Computed values

According to PBEsol, CrTi<sub>2</sub>VC<sub>4</sub> in C2/m (+1.6% biaxial strain in (100), no Poisson relaxation) has an electronic density of states near the Fermi level (within about 0.2 eV) of 0.492 states/eV per atom, an energy difference ΔE with respect to the unstrained lattice of 10.14 meV per atom and an avg. in-plane stress (+ = tension) of 10.81 GPa.

At the LDA level, NaTiSSe in Pmm2 (biaxial ε<sub>∥</sub> = +2%, (001) plane) shows an electronic density of states near the Fermi level (within about 0.2 eV) of 0.782 states/eV per atom, a near-E<sub>F</sub> spin polarization of 55.84 %, a maximum spin magnetic moment on a single atom of 0.708 Bohr magnetons, an energy difference ΔE with respect to the unstrained lattice of 1.864 meV per atom and an avg. in-plane stress (+ = tension) of 0.758 GPa.

According to PBE, Ag3Zn3Sn2 in Pmm2 (+2.25% shear strain between [010] and [001]) (remark: doubtful) has an electronic density of states near the Fermi level (within about 0.2 eV) of 0.330 states/eV per atom.

At the PBE level, ordered Sn<sub>0.5</sub>Ge<sub>0.5</sub> in Pmm2 ([010] axis strained uniaxially by -3%) shows an electronic density of states near the Fermi level (within about 0.2 eV) of 0.099 states/eV per atom, an energy difference ΔE with respect to the unstrained lattice of 6.656 meV per atom and a stress along the uniaxial loading direction (positive for tension) of -2.292 GPa.

At the PBE+D4 level, AsBNP in P3m1 shows an electronic density of states near the Fermi level (within about 0.2 eV) of 0.269 states/eV per atom and a mean Fermi velocity ⟨v<sub>F</sub>⟩ of 4.327 10⁵ m/s.

At the r2SCAN+rVV10 level, Nb<sub>2</sub>S<sub>5</sub> in P2/m (under an applied pressure of 3 GPa) shows an electronic density of states near the Fermi level (within about 0.2 eV) of 0.539 states/eV per atom.

At the PBE level, Ta<sub>2</sub>CSi in Pmmn shows an electronic density of states near the Fermi level (within about 0.2 eV) of 0.533 states/eV per atom.

According to PBEsol, Hf2ZrTiN4 in Cm (+1.5% biaxial strain in the (010) plane) has an electronic density of states near the Fermi level (within about 0.2 eV) of 0.362 states/eV per atom, an energy difference ΔE with respect to the unstrained lattice of 8.108 meV per atom and an avg. in-plane stress (+ = tension) of 7.810 GPa.

According to TPSS, gold (Au) has an electronic density of states near the Fermi level (within about 0.2 eV) of 0.283 states/eV per atom and a mean Fermi velocity ⟨v<sub>F</sub>⟩ of 13.52 10⁵ m/s.

At the LDA level, NiAs-type molybdenum mononitride ([1-100] axis strained uniaxially by +3%) shows an electronic density of states near the Fermi level (within about 0.2 eV) of 0.485 states/eV per atom and a mean Fermi velocity ⟨v<sub>F</sub>⟩ of 6.676 10⁵ m/s.

According to LDA, LaCo<sub>2</sub>Si in R-3m has an electronic density of states near the Fermi level (within about 0.2 eV) of 0.843 states/eV per atom and a mean Fermi velocity ⟨v<sub>F</sub>⟩ of 2.602 10⁵ m/s.

According to PBEsol, Ru<sub>3</sub>Sb in Pmmn has an electronic density of states near the Fermi level (within about 0.2 eV) of 0.979 states/eV per atom, a G<sub>H</sub> of 77.16 GPa, a Hill-averaged Young's modulus of 210.6 GPa, a Hill-averaged Poisson ratio of 0.365, a polycrystalline longitudinal sound velocity of 5.516 km s⁻¹ and a v<sub>t</sub> (polycrystal) of 2.545 km s⁻¹.

At the PBE level, ordered Ba<sub>0.5</sub>Sr<sub>0.5</sub>RuO<sub>3</sub> in Amm2 (biaxial ε<sub>∥</sub> = -2.4%, (001) plane) shows an electronic density of states near the Fermi level (within about 0.2 eV) of 0.659 states/eV per atom.

According to GFN1-xTB (tight binding), ordered Ge<sub>2.5</sub>Si<sub>1.5</sub>C in R3m has an electronic density of states near the Fermi level (within about 0.2 eV) of 0.133 states/eV per atom.

According to LDA, Ni<sub>8</sub>PI in P-4 (remark: doubtful) has an electronic density of states near the Fermi level (within about 0.2 eV) of 0.774 states/eV per atom.

According to WC, YSbTe<sub>4</sub> in P-6m2 (under an applied pressure of 1.5 GPa) has an electronic density of states near the Fermi level (within about 0.2 eV) of 0.571 states/eV per atom.

According to PBE, Hf<sub>3</sub>Zr<sub>2</sub>C<sub>2</sub>N<sub>3</sub> in Cm has an electronic density of states near the Fermi level (within about 0.2 eV) of 0.238 states/eV per atom.

At the LDA level, Hf<sub>3</sub>RuN<sub>4</sub> in R-3m shows an electronic density of states near the Fermi level (within about 0.2 eV) of 0.244 states/eV per atom.

At the LDA level, B<sub>2</sub>NSb in R3m shows an electronic density of states near the Fermi level (within about 0.2 eV) of 0.190 states/eV per atom and a mean Fermi velocity ⟨v<sub>F</sub>⟩ of 4.607 10⁵ m/s.

According to PBEsol, HfVO<sub>4</sub> in R-3m has an electronic density of states near the Fermi level (within about 0.2 eV) of 0.488 states/eV per atom, a near-E<sub>F</sub> spin polarization of 100 % and a maximum spin magnetic moment on a single atom of 0.903 Bohr magnetons.

According to PBE, NiAg<sub>2</sub>Al<sub>5</sub> in Pmm2 (biaxial ε<sub>∥</sub> = +2.4%, (001) plane) has an electronic density of states near the Fermi level (within about 0.2 eV) of 0.317 states/eV per atom.

At the PBEsol level, ZrPt2NiGe4 in Pm (+2% uniaxial strain along [010]) shows an electronic density of states near the Fermi level (within about 0.2 eV) of 0.520 states/eV per atom, an energy difference ΔE with respect to the unstrained lattice of 1.879 meV per atom and a stress along the uniaxial loading direction (positive for tension) of 1.729 GPa.

At the PBEsol level, Si<sub>4</sub>C<sub>3</sub>Ge in Pm (biaxial ε<sub>∥</sub> = +1%, (001) plane) shows an electronic density of states near the Fermi level (within about 0.2 eV) of 0.130 states/eV per atom, an energy difference ΔE with respect to the unstrained lattice of 2.258 meV per atom and an avg. in-plane stress (+ = tension) of 3.027 GPa.

According to PBEsol, In<sub>2</sub>Al<sub>5</sub> in C2/m (+1% biaxial strain in (100), no Poisson relaxation) has an electronic density of states near the Fermi level (within about 0.2 eV) of 0.391 states/eV per atom.

At the r2SCAN+rVV10 level, orthorhombic nickel monosilicide in Pnma shows an electronic density of states near the Fermi level (within about 0.2 eV) of 0.251 states/eV per atom.

At the LAK level, ordered Zr<sub>0.5</sub>Hf<sub>0.5</sub>WSi<sub>2</sub> in Pmm2 (under an applied pressure of 4 GPa) shows an electronic density of states near the Fermi level (within about 0.2 eV) of 0.347 states/eV per atom.

According to PBE, AlB2-type titanium diboride in P6/mmm has an electronic density of states near the Fermi level (within about 0.2 eV) of 0.130 states/eV per atom, a mean ρ<sub>0</sub> × λ over crystal directions of 23.19 10⁻¹⁶ Ω m², an in-plane ρ<sub>0</sub> × λ (⊥ c) of 21.13 10⁻¹⁶ Ω m² and a ρλ along the c-axis of 28.80 10⁻¹⁶ Ω m².

According to r2SCAN, ordered Hf<sub>0.6</sub>Ti<sub>0.4</sub>N in C2/m (biaxial ε<sub>∥</sub> = +1.5%, (100) plane) has an electronic density of states near the Fermi level (within about 0.2 eV) of 0.384 states/eV per atom.

At the PW91 level, ZrNi<sub>4</sub>Zn in F-43m shows an electronic density of states near the Fermi level (within about 0.2 eV) of 0.610 states/eV per atom.

At the r2SCAN+D3(BJ) level, SbGaNAs in Pmm2 shows an electronic density of states near the Fermi level (within about 0.2 eV) of 0.236 states/eV per atom and a mean Fermi velocity ⟨v<sub>F</sub>⟩ of 5.585 10⁵ m/s.

At the LAK level, CoNiGeSi in P21 (+1.6% biaxial strain in the (001) plane) shows an electronic density of states near the Fermi level (within about 0.2 eV) of 0.457 states/eV per atom.

At the PBEsol level, HfTi<sub>2</sub>N<sub>3</sub> in P-3m1 (biaxial ε<sub>∥</sub> = -1.6%, (11-20) plane) (remark: doubtful: the k-mesh, or the interpolation on it, may be too coarse) shows an electronic density of states near the Fermi level (within about 0.2 eV) of 0.343 states/eV per atom.